First-principles data

(Zn_Ca)_2 in wurtzite CaO, 16-f.u. cell, one quasi-random cell, stress-free by r2SCAN+rVV10 (remark: not checked against measurements; the wurtzite cell's phonons weren't tested) → energy above the rock-salt phase 190.1 meV per formula unit
(Zn_Ca)_1 in wurtzite CaO, 16-f.u. cell, stress-free by DFT-PBEsol (remark: not checked against measurements; the wurtzite cell's phonons weren't tested) → energy above the rock-salt phase 157.7 meV per formula unit
wurtzite ZnO with 1 Be for Zn in 16 formula units, stress-free by HSE06 on r2SCAN+rVV10 geometries (remark: not checked against measurements; the wurtzite cell's phonons weren't tested) → energy above the rock-salt phase -308.8 meV per formula unit